{"compound": "aqueous [Ce(C2H3O2)2(H2O)6]⁺", "system": "capped square antiprismatic, doublet, ligand bound by 3 carboxyl O; ligand, in any protonation state: acetate", "method": "ωB97M-V/SMD//B3LYP-D4 with no outer waters", "minimum Wiberg bond order between Ce and a carboxyl O of the ligand": 0.30, "highest WBI among the bonds from Ce to the ligand's carboxyl O atoms": 0.37, "lowest Ce–H2O bond order (Wiberg)": 0.26, "Ce–H₂O Wiberg bond order (highest value)": 0.29}